Calculations on Ag4In4S3Se5 (#1) (+2% (001) biaxial strain) with sX-LDA yield a calculated electronic band gap of 1.1 eV.